Calculated properties

At the r2SCAN+rVV10 level, polar orthorhombic (Pca21) HfO2 with Sc on 12.5% of the cation sites and compensating vacancies on 3.12% of the O sites (stress-free, one quasi-random Hf28Sc4O62 cell, uniform polarization reversal through the tetragonal structure) shows a mean anion displacement between the two polarization states, relative to the cations of 0.471 angstrom and an average effective charge carried by an anion during switching of -1.95 e.
According to r2SCAN-D4//ωB97X-D3(BJ), the gas-phase dissociative electron attachment e⁻ + TaMe3 → TaMe2 + CH3⁻ (remark: not checked against measurements; a ground state's spin is unsure) has a 0 K thermochemical threshold energy of 3.12 eV.
At the r2SCAN+rVV10//rev-vdW-DF2 level, CH2NC(a) → CH2(a) + CN(a) at the Si-terminated CoSi2(111) surface (remark: not checked against measurements) shows a ΔEr (each adsorbed species calculated separately) of -0.34 eV.
At the HSE06 on r2SCAN geometries level, a Ga atom (bonded to 4 O; 2.07 Å from the defect) at an O vacancy (charge +2; the missing O was bonded to 3 In and 1 Ga; nearest metals Ga at 2.1 Å, In at 2.3 Å, In at 2.6 Å, In at 2.6 Å and Ga at 3.3 Å) in low-density amorphous InGaZnO4 (5.53 g/cm³) (remark: such values missed their lab check; a learned potential made the glass; includes a lasting rearrangement of the glass) shows a ⁷¹Ga C_Q of 24.6 MHz.
According to r2SCAN+rVV10//rev-vdW-DF2, H2O on Ni(111) (remark: the same calculation in rev-vdW-DF2 missed its lab check on binding energies) has a ΔG of adsorption at 200 °C and a pressure of 10 Pa, harmonic adsorbate model of 0.44 eV, a ΔG of adsorption at 300 °C and a pressure of 10 Pa, harmonic adsorbate model of 0.65 eV and a ΔG of adsorption at 400 °C and a pressure of 10 Pa, harmonic adsorbate model of 0.84 eV.
At the scalar-relativistic ωB97M-V level, an isolated pair of neutral Li and Hf atoms (lowest electronic state found, relative to the separate atoms) (remark: not checked against measurements; lacks spin-orbit coupling, which matters here) shows an energy relative to the separated atoms at R = 1.3 Å of 9.050 eV, an energy relative to the separated atoms at R = 1.4 Å of 6.208 eV, an energy relative to the separated atoms at R = 1.5 Å of 4.379 eV, an energy relative to the separated atoms at R = 1.6 Å of 3.169 eV, an energy relative to the separated atoms at R = 1.8 Å of 1.748 eV and an energy relative to the separated atoms at R = 2 Å of 0.707 eV.
According to RPBE//rev-vdW-DF2, the elementary step CH3C* → CH2C* + H* on the Al-terminated (110) surface of γ-TiAl (remark: not checked against measurements) has a ΔEr (each adsorbed species calculated separately) of 0.12 eV.
According to RPBE, Pd_2/TiN(100) (clean surface) (lowest form found, unreacted with the surface) (remark: the same calculation in r2SCAN+rVV10 missed its lab check) has an energy released per atom when isolated adatoms aggregate into the cluster (positive if exothermic) of 0.24 eV, a ΔE for detaching one adatom to infinite separation on the surface of 0.48 eV and a cohesive energy per atom of the adsorbed cluster, including its bonding to the surface, vs. free atoms (positive = bound) of 2.09 eV.
At the r2SCAN molecular dynamics level, one impact of a neutral 15 eV Ar atom on bare monoclinic HfO2(-111) (incident along the normal, aimed at a point 0.1 Å from the middle of the widest gap between the top atoms, on a line that passes 0.30 Å from O 2.0 Å below the top and 1.78 Å from Hf 1.5 Å below the top, slab at 0 K, depths below the host's highest atom, negative above it) (remark: one trajectory, not a mean) shows a projectile's kinetic energy 1.3 fs into the simulation of 15.04 eV, a projectile's kinetic energy 8.9 fs into the simulation of 15.00 eV, a projectile's kinetic energy 16.6 fs into the simulation of 14.65 eV, a projectile's kinetic energy 24.4 fs into the simulation of 13.34 eV, a projectile's kinetic energy 33 fs into the simulation of 9.28 eV and a projectile's kinetic energy 42.1 fs into the simulation of 2.38 eV.
According to RPBE, Cl at the (10-11)[1-210] symmetric tilt grain boundary in hcp Ru (1.52 solute atoms per nm²) (remark: the same calculation in r2SCAN missed its lab check) has a solute segregation energy from its most stable site in bulk Ru to the most favourable segregation site (negative for exothermic segregation) of -0.61 eV.
At the ωB97M-V/SMD//B3LYP-D4 with no outer waters level, [Ce(NH3)(OH)(H2O)6]²⁺ in aqueous solution (distorted square antiprismatic, doublet) shows a Wiberg bond index between Ce and coordinated ammonia of 0.33, a WBO(Ce–OH) of 0.95, a smallest Ce–O(water) Wiberg bond index (WBI) of 0.21 and a Ce–H₂O Wiberg bond order (highest value) of 0.29.
At the RPBE//rev-vdW-DF2 level, the reaction CH3C(C)CH2* → CH2CC* + CH3* on Al-terminated RuAl(100) (remark: not checked against measurements) shows a ΔEr (each adsorbed species calculated separately) of 0.25 eV.
According to transition-state theory on HSE06-D3(BJ)//r2SCAN+rVV10 with a CCSD(T) cluster correction, the reaction SiH3Cl(g) → SiH3* + Cl* (dissociative adsorption) at the two atoms of one dimer (bare Si and bare Si) on otherwise H-covered Si(001)-2×1 (2.36 nm² cell) (remark: r2SCAN+rVV10 missed its lab check on barriers) has a log10 of the rate constant in s⁻¹ from the adsorbed state at 800 °C of 11.0 and a log10 of the rate constant in s⁻¹ from the adsorbed state at 1000 °C of 11.2.
According to PBEsol, wurtzite GaN with Ca on 12.5% of the cation sites and Sn on 12.5% of the cation sites (stress-free, one quasi-random Ga36Ca6Sn6N48 cell) (remark: not checked against measurements) has a cell length a of 3.299 angstrom and a lattice parameter c of 5.306 angstrom.
According to r2SCAN with HSE06 band edges, a sulfur substitutional on phosphorus in zinc-blende AlP (in the growth that favours it most, with chemical potentials relative to the elements of -2.07 eV for S and -1.49 eV for P) (remark: not checked against measurements) has an energy of formation for net charge +1 with the electron chemical potential at the VBM of -1.33 eV and a formation energy for EF in the middle of the band gap of -0.19 eV.
At the PBEsol + Boltzmann transport with a constant mean free path level, LaRu4B4 (P42/n) (r2SCAN structure) (remark: not checked against measurements) shows a transverse orbital magnetoresistance ratio averaged over three axes for field times mean free path of 100 T nm of 2.5 %, a transverse orbital magnetoresistance ratio averaged over three axes for field times mean free path of 1000 T nm of 52 %, an orbital Δρ/ρ (B ∥ I, three-axis average, Bℓ = 100 T nm) of 1.1 % and an orbital Δρ/ρ (B ∥ I, three-axis average, Bℓ = 1000 T nm) of 17 %.